Calculated properties

LaYS3 in #62 | r2SCAN+rVV10 shifted to the HSE06 gap | static refractive index n(0) 2.43 | electronic contribution to the dielectric constant 5.89 | real refractive index (589 nm) 2.56 | long-wavelength Δn 0.075 | refractive-index anisotropy at 589 nm 0.089 | V_d 14
AgPF6 in R-3 | r2SCAN shifted to the HSE06 gap | static refractive index n(0) 1.45 | electronic contribution to the dielectric constant 2.09 | real refractive index (589 nm) 1.45 | long-wavelength Δn 0.001 | refractive-index anisotropy at 589 nm 0.001 | V_d 110
Ba2CrPuO6 in #225 | r2SCAN+U shifted to the HSE06 gap | static refractive index n(0) 2.17 | electronic contribution to the dielectric constant 4.73 | real refractive index (589 nm) 2.25 | energy at which direct absorption first reaches 1 per micrometre 3.45 eV | computed onset–gap separation (E_onset − E_gap) 1.01 eV | energy at which direct absorption first reaches 10 per micrometre 3.85 eV
CeYTe3 in #63 | r2SCAN+rVV10 shifted to the HSE06 gap | static refractive index n(0) 3.00 | electronic contribution to the dielectric constant 8.99 | real refractive index (589 nm) 3.43 | long-wavelength Δn 0.141 | refractive-index anisotropy at 589 nm 0.094 | energy at which direct absorption first reaches 1 per micrometre 1.26 eV
BaBiSbO6 in P-31c | r2SCAN shifted to the HSE06 gap | static refractive index n(0) 1.90 | electronic contribution to the dielectric constant 3.62 | real refractive index (589 nm) 1.96 | long-wavelength Δn 0.068 | refractive-index anisotropy at 589 nm 0.079 | V_d 22
Li3AlGeO5 in #33 | r2SCAN shifted to the HSE06 gap | static refractive index n(0) 1.64 | electronic contribution to the dielectric constant 2.69 | real refractive index (589 nm) 1.66 | long-wavelength Δn 0.007 | refractive-index anisotropy at 589 nm 0.007 | V_d 59
K5PdO2I in P4/mmm | r2SCAN+rVV10 shifted to the HSE06 gap | static refractive index n(0) 1.89 | electronic contribution to the dielectric constant 3.57 | real refractive index (589 nm) 2.08 | long-wavelength Δn 0.066 | refractive-index anisotropy at 589 nm 0.249 | energy at which direct absorption first reaches 1 per micrometre 1.91 eV
Na2NpVO6 in #12 | r2SCAN shifted to the HSE06 gap | static refractive index n(0) 2.28 | electronic contribution to the dielectric constant 5.21 | real refractive index (589 nm) 2.44 | long-wavelength Δn 0.132 | refractive-index anisotropy at 589 nm 0.161 | energy at which direct absorption first reaches 1 per micrometre 2.73 eV